Calculations on the (100) surface of CdHgTe2 (Pmn21) (4.6 Å film) with DFT (PBEsol) yield a surface energy of 0.17 J/m².
Calculations on the (111) surface plane of L12 Ag3Au (d_slab = 7.0 Å) with SevenNet-l3i5 (machine-learned potential) yield a surface energy of 0.73 J/m².
Calculations on the (100) surface plane of GeO4Zr (I-4m2) (d_slab = 7.7 Å) with PET-OMat-S (machine-learned potential) yield a surface energy of 0.75 J/m².
Measurements on F2Sr (fluorite, Fm-3m) find a surface energy of 0.26 J/m² (controlled cleavage). Calculations on the (110) surface plane of cubic F2Sr (d_slab = 6.0 Å) with PET-MAD-S 1.6 (machine-learned potential) yield a surface energy of 0.69 J/m².
Calculations on the (11-20) surface of delafossite CuRhO2 (R-3m) (6.1 Å film) with PET-OMAD-S (machine-learned potential) yield a surface energy of 1.41 J/m².
Calculations on the (100) surface of TiWNi4 (C2/m) (3.9 Å film) with WC (remark: doubtful: it includes the strain energy of another functional's geometry) yield a surface energy of 3.26 J/m².
Calculations on the (110) surface plane of tiemannite (HgSe) (d_slab = 6.5 Å) with rSCAN (remark: doubtful: it includes the strain energy of another functional's geometry) yield a surface energy of 0.23 J/m².
With DFT (PBE), we obtain for the (100) surface of Nb2CN (Imm2) (7.5 Å film) a surface energy of 2.68 J/m².